{"formula": "α-cesium chloride", "sg": "Pm-3m", "case": "(110) face, 17.2 Å thin film", "xc": "GGA-PBEsol", "IP [eV]": 5.5, "experimental value": "CsCl (Pm-3m): ionisation energy 7.71 eV (photoelectric threshold)"}
{"formula": "rock-salt lithium chloride", "case": "(001) face, 5.1 Å thin film", "xc": "PBE+D3(BJ)", "IP [eV]": 7.1}
{"formula": "rock-salt magnesium selenide", "sg": "Fm-3m", "case": "(110) face, 11.7 Å thin film", "xc": "HSE06 hybrid DFT", "IP [eV]": 5.6}
{"formula": "CdHg2Te3", "sg": "Imm2", "case": "(010) face, 20.7 Å thin film", "xc": "GGA-PBE", "IP [eV]": 5.0}
{"formula": "CdZnSe2", "sg": "R3m", "case": "(11-20) surface, 4.1 Å film", "xc": "GGA-PBEsol", "IP [eV]": 5.8}
{"formula": "Cd3ZnSe4", "sg": "Cm", "case": "(010) face, 4.2 Å thin film", "xc": "GGA-PBEsol", "IP [eV]": 5.9}
{"formula": "Al2PAs", "sg": "R3m", "case": "(11-20) face, 11.8 Å thin film", "xc": "GGA-PBEsol", "IP [eV]": 5.5}
{"formula": "tetragonal InTe", "sg": "I4/mcm", "case": "(100) surface, 8.6 Å film", "xc": "HSEsol", "IP [eV]": 5.5}